Calculated properties

| Formula | Symmetry | Case | Functional | Remark | Result |
|---|---|---|---|---|---|
| bixbyite In2O3 | Ia-3 | Ru on In's site, in its lowest form at each charge | hybrid DFT (HSE06) | the supercell may bias an open shell's anisotropy; not checked against measurements | hydrostatic strain-induced shift in formation energy for charge state q = +2 at ΔV/V = -1.5%, with E_F at the valence band maximum -71 meV; hydrostatic strain-induced shift in formation energy for charge state q = +2 at ΔV/V = +1.5%, with E_F at the valence band maximum 65 meV; change in defect formation energy at -2% biaxial strain in the (001) plane, most favorable orientation, charge state +2, Fermi level at the VBM -30 meV; change in defect formation energy at +2% biaxial strain in the (001) plane, most favorable orientation, charge state +2, Fermi level at the VBM 143 meV; E_form(ε = -1%) − E_form(ε = 0), uniaxial σ ∥ [110], q = +2, E_F = E_V, lowest-energy orientation -26 meV; E_form(ε = +1%) − E_form(ε = 0), uniaxial σ ∥ [110], q = +2, E_F = E_V, lowest-energy orientation 0 meV |
| AlN | - | point defect N_i, in its lowest form at each charge | hybrid DFT (HSE06) | not checked against measurements | hydrostatic strain-induced shift in formation energy for charge state q = -1 at ΔV/V = -1.5%, with E_F at the valence band maximum 202 meV; hydrostatic strain-induced shift in formation energy for charge state q = -1 at ΔV/V = +1.5%, with E_F at the valence band maximum -198 meV; formation energy at -2% (001) biaxial strain relative to the unstrained crystal, charge state -1, Fermi level at the valence band maximum 604 meV; formation energy at +2% (001) biaxial strain relative to the unstrained crystal, charge state -1, Fermi level at the valence band maximum -677 meV; E_form(ε = -1%) − E_form(ε = 0), uniaxial σ ∥ [100], q = -1, E_F = E_V, lowest-energy orientation 47 meV; E_form(ε = +1%) − E_form(ε = 0), uniaxial σ ∥ [100], q = -1, E_F = E_V, lowest-energy orientation -156 meV |
| 4H-SiC | P63mc | O on C's site, in its lowest form at each charge | hybrid DFT (HSE06) | not checked against measurements | hydrostatic strain-induced shift in formation energy for charge state q = +1 at ΔV/V = -1.5%, with E_F at the valence band maximum 26 meV; hydrostatic strain-induced shift in formation energy for charge state q = +1 at ΔV/V = +1.5%, with E_F at the valence band maximum -27 meV; formation energy at +2% (001) biaxial strain relative to the unstrained crystal, charge state +1, Fermi level at the valence band maximum -90 meV; E_form(ε = -1%) − E_form(ε = 0), uniaxial σ ∥ [100], q = +1, E_F = E_V, lowest-energy orientation 29 meV; E_form(ε = +1%) − E_form(ε = 0), uniaxial σ ∥ [100], q = +1, E_F = E_V, lowest-energy orientation -35 meV |
| hexagonal La2O3 | P-3m1 | Co on La's site, in its lowest form at each charge | hybrid DFT (HSE06) | the supercell may bias an open shell's anisotropy; not checked against measurements | ΔE_f (q = 0) at a hydrostatic volume change ΔV/V_0 = -1.5% -34 meV; ΔE_f (q = 0) at a hydrostatic volume change ΔV/V_0 = +1.5% 14 meV; strain-induced shift in formation energy under -2% in-plane biaxial strain on (001), charge state q = 0 -402 meV; strain-induced shift in formation energy under +2% in-plane biaxial strain on (001), charge state q = 0 255 meV; ΔE_form (-1% strain, uniaxial stress ∥ [100], q = 0, most stable orientation) -40 meV; ΔE_form (+1% strain, uniaxial stress ∥ [100], q = 0, most stable orientation) 14 meV |
| C | Fd-3m | interstitial C, in its lowest form at each charge | hybrid DFT (HSE06) | - | hydrostatic strain-induced shift in formation energy for charge state q = -1 at ΔV/V = -1.5%, with E_F at the valence band maximum 477 meV; hydrostatic strain-induced shift in formation energy for charge state q = -1 at ΔV/V = +1.5%, with E_F at the valence band maximum -466 meV; change in defect formation energy at -2% biaxial strain in the (001) plane, most favorable orientation, charge state -1, Fermi level at the VBM 145 meV; change in defect formation energy at +2% biaxial strain in the (001) plane, most favorable orientation, charge state -1, Fermi level at the VBM -1911 meV; E_form(ε = -1%) − E_form(ε = 0), uniaxial σ ∥ [110], q = -1, E_F = E_V, lowest-energy orientation 15 meV; E_form(ε = +1%) − E_form(ε = 0), uniaxial σ ∥ [110], q = -1, E_F = E_V, lowest-energy orientation -483 meV |
| sapphire (Al2O3) | - | N_O-Va_O associate, in its lowest form at each charge | hybrid DFT (HSE06) | not checked against measurements | hydrostatic strain-induced shift in formation energy for charge state q = +1 at ΔV/V = -1.5%, with E_F at the valence band maximum 114 meV; hydrostatic strain-induced shift in formation energy for charge state q = +1 at ΔV/V = +1.5%, with E_F at the valence band maximum -118 meV; formation energy at -2% (001) biaxial strain relative to the unstrained crystal, charge state +1, Fermi level at the valence band maximum 232 meV; formation energy at +2% (001) biaxial strain relative to the unstrained crystal, charge state +1, Fermi level at the valence band maximum -92 meV; E_form(ε = -1%) − E_form(ε = 0), uniaxial σ ∥ [100], q = +1, E_F = E_V, lowest-energy orientation 21 meV; E_form(ε = +1%) − E_form(ε = 0), uniaxial σ ∥ [100], q = +1, E_F = E_V, lowest-energy orientation -51 meV |
| W | Im-3m | Ga on W's site | DFT-PBEsol | this method missed its lab check | hydrostatic strain-induced shift in formation energy at ΔV/V = -1.5% -43 meV; hydrostatic strain-induced shift in formation energy at ΔV/V = +1.5% 34 meV; formation energy shift under -2% in-plane biaxial strain on (110) -98 meV; formation energy shift under +2% in-plane biaxial strain on (110) 23 meV; ΔE^f (σ ∥ [100], ε = -1%) -21 meV; ΔE^f (σ ∥ [100], ε = +1%) 3 meV |
| monoclinic O2Zr | - | point defect Va_Zr, in its lowest form at each charge | hybrid DFT (HSE06) | not checked against measurements | hydrostatic strain-induced shift in formation energy for charge state q = -4 at ΔV/V = -1.5%, with E_F at the valence band maximum 166 meV; hydrostatic strain-induced shift in formation energy for charge state q = -4 at ΔV/V = +1.5%, with E_F at the valence band maximum -138 meV; formation energy at -2% (001) biaxial strain relative to the unstrained crystal, charge state -4, Fermi level at the valence band maximum 680 meV; formation energy at +2% (001) biaxial strain relative to the unstrained crystal, charge state -4, Fermi level at the valence band maximum -605 meV; strain-induced shift in formation energy for charge state q = -4 with E_F at the valence band maximum, uniaxial stress along [100], ε = -1% 178 meV; strain-induced shift in formation energy for charge state q = -4 with E_F at the valence band maximum, uniaxial stress along [100], ε = +1% -189 meV |